Task: estimate the rVV10 result for a 2D sheet of TaPtSe₃Te (Cm) (4 ML).
Answer: density of states within about 0.2 eV of the Fermi level 0.598 states/eV per atom

Q: What does r2SCAN give for a (100)-oriented CaNiSi₃ surface (I4mm) (6.1 Å thick)?
A: The density of states within about 0.2 eV of the Fermi level is 0.466 states/eV per atom.

Task: estimate the HSE03 result for a (0001)-oriented TaCo₃ surface (P6₃/mmc) (4.1 Å thick).
Answer: density of states within about 0.2 eV of the Fermi level 0.311 states/eV per atom, spin polarisation near the Fermi level -13.08 % and largest spin moment on one atom 1.440 μB

Q: What does HSE06 give for IrCo₅ (P6̄2m) (remark: doubtful: the run may have ended in a false, metastable or unconverged electronic or spin state)?
A: The density of states within about 0.2 eV of the Fermi level is 0.341 states/eV per atom and the spin polarisation near the Fermi level is -40.16 %.

Q: What does LDA give for IrCo₄Al₅ (P4/mmm)?
A: The density of states within about 0.2 eV of the Fermi level is 0.449 states/eV per atom.

Task: estimate the PBEsol result for AgRu (R3̄m).
Answer: density of states within about 0.2 eV of the Fermi level 1.293 states/eV per atom and mean Fermi velocity 3.731 10⁵ m/s

Q: What does PBEsol give for the (11-20) surface of BaPtZn (P-6m2) (13.2 Å film) (remark: doubtful)?
A: The density of states within about 0.2 eV of the Fermi level is 0.374 states/eV per atom.

Q: What does HSE06 give for a (010)-oriented TiMo₁₁ surface (Cmmm) (6.6 Å thick)?
A: The density of states within about 0.2 eV of the Fermi level is 0.791 states/eV per atom.

Q: What does LDA give for Mg2ScZn (I4/mmm)?
A: The density of states within about 0.2 eV of the Fermi level is 0.459 states/eV per atom.

Task: estimate the PBEsol result for a (100)-oriented TiMoVO₆ surface (P4₂nm) (7.0 Å thick).
Answer: density of states within about 0.2 eV of the Fermi level 0.401 states/eV per atom, spin polarisation near the Fermi level 29.88 % and largest spin moment on one atom 0.915 μB

Q: What does r2SCAN give for a (100)-oriented RbAgInCl₆ surface (C2) (10.4 Å thick)?
A: The density of states within about 0.2 eV of the Fermi level is 0.528 states/eV per atom.

Task: estimate the r2SCAN result for a (101)-oriented ZrBi surface (P4/nmm) (13.4 Å thick).
Answer: density of states within about 0.2 eV of the Fermi level 0.634 states/eV per atom

Task: estimate the HISS result for a (101)-oriented Ca₅PdAg₄ surface (P4/mmm) (3.5 Å thick).
Answer: density of states within about 0.2 eV of the Fermi level 0.656 states/eV per atom

Task: estimate the LDA result for Y₂ZnSn (P2₁/m).
Answer: density of states within about 0.2 eV of the Fermi level 1.052 states/eV per atom

Q: What does LDA give for a film with its surfaces parallel to the (101) planes of Ta₄FeRh (roughly 8 Å in thickness, outermost Fe sites occupied by Co)?
A: The density of states within about 0.2 eV of the Fermi level is 1.141 states/eV per atom.

Task: estimate the LDA result for a (001)-oriented Ni₄CuSe₈ surface (F4̄3m) (9.9 Å thick).
Answer: density of states within about 0.2 eV of the Fermi level 0.570 states/eV per atom